DFT results

α-cristobalite-type SiO2(101) with a surface chlorine concentration of 4.9 × 10¹⁸ atoms m⁻², C atom (in CH3; bonded to 3 H, and to Si of the surface) of reacted GaMe3 (split into C2H6ClGa (with Cl from the slab, with no bond to the surface) and CH3 (on Si)), adsorbed at an areal density of 0.61/nm² / PBEsol ΔSCF on r2SCAN+rVV10 geometries (remark: not checked against measurements; other products may be lower) / C 1s core-level shift (CLS) referenced to C with 3 H and one Ga as bonded neighbors in the free TMGa molecule: -0.05 eV
pristine Mo(110), N atom (bonded to 2 C and Mo) of intact adsorbed Mo(NMe2)4, adsorbed at an areal density of 0.89/nm² / r2SCAN ΔSCF on r2SCAN+rVV10 geometries (remark: not checked against measurements; partly dissociated, with a bond stretched by over 18%) / core-level N 1s binding-energy shift (relative to N bonded to 2 C and Mo in gaseous Mo(NMe2)4, after adding the adsorbate-free surface's work function): -0.51 eV / initial-state part of the N 1s shift (relative to N bonded to 2 C and Mo in gaseous Mo(NMe2)4, after adding the adsorbate-free surface's work function): 1.72 eV / final-state (screening) part of the N 1s shift (relative to N bonded to 2 C and Mo in gaseous Mo(NMe2)4, after adding the adsorbate-free surface's work function): -2.23 eV
beta-Ga2O3, Tc dopant on a Ga site, charge +2, spin 1, on the Ga site with 6 O at a mean 2.00 Å, about C1 symmetry, nucleus: Ga with 6 O at 1.91 to 2.16 Å, 3.14 Å from the atom with the most spin / PBEsol on HSE06 geometries (remark: the isotropic part lacks core polarization) / ⁶⁹Ga isotropic hyperfine coupling: 65.9 MHz / Ga-69 dipolar hyperfine constant A_dip (A∥ = A_iso + 2A_dip): 2.14 MHz
2×1-reconstructed Si(100) surface with each dimer atom capped by a single hydrogen atom, reaction Si-H* + InCl3 → Si-InCl2* + HCl (ligand exchange on a hydrogen-ended surface), slab area 1.18 nm² per cell / r2SCAN+rVV10 (remark: other bonds change too) / d_In–Si (newly formed bond, final state): 2.54 angstrom
monoclinic HfO2 (P21/c), Ca on Hf's site next to a vacancy of O, on the O site with 3 Hf neighbours at a mean 2.08 Å, net spin 1 μB at charge +1 and 0 μB at charge 0 / HISS + one-dimensional multiphonon theory with HSE06 coupling (remark: one charge is never the lowest (negative U); the host also self-traps holes; from an extrapolated curve; near or past the s-wave limit, so it only shows fast capture; such values missed their lab check badly, and real capture can be far faster) / direct multiphonon hole capture cross-section at 300 K, charge state 0: 3.1e-14 cm²
cubic GaSb, Bi dopant on a Ga site / HSE06 (remark: an unsure finite-size correction; unreliable, as a larger cell changes the relaxation energy greatly) / lattice relaxation energy for hole capture by the 0 charge state: 0.43 eV / mean phonon energy Eph for capture of a hole by the 0 charge state: 9 meV
clean (2×2)-reconstructed InN(000-1) with indium adatoms, reaction CH4(g) → CH3* + H* (dissociative adsorption; CH3 goes to the In adatom and H to the N rest atom) at an adatom and the nearest rest atom (bare In and bare N), periodic surface cell, 1.30 nm² / transition-state theory on r2SCAN+rVV10 (remark: this method missed its lab check on barriers; a spin crossing wasn't calculated) / log10 r (r in s⁻¹ per free site), from the gas phase at 1 Torr and 400 °C: 3.2 / log10 r (r in s⁻¹ per free site), from the gas phase at 1 Torr and 550 °C: 3.5 / log10 r (r in s⁻¹ per free site), from the gas phase at 1 Torr and 700 °C: 3.9
shorted MIM structure with ruthenium-terminated RuAl(001) plates and a (001)-oriented P4mm PbTiO3 insulator, 16 cation planes thick, TiO2 bottom and PbO top terminations, RuAl electrodes in the CsCl structure coherently strained to the film, atomically sharp monodomain model, downward polarization (away from the top interface) / LDA on r2SCAN+rVV10 geometries (remark: the same calculation in HSE06 missed its lab check; the electrode is strained by up to 8.0%; carriers spilled into the film in r2SCAN+rVV10, so barriers and fields reflect a pinned band edge, not the interface) / electron injection barrier at the electrode from which the polarization points away: 0.25 eV / electron SBH at the interface on the head side of the polarization vector: -0.24 eV / hole Schottky barrier height with polarization pointing away from the interface: 1.37 eV / p-type SBH (polarization into the interface): 1.85 eV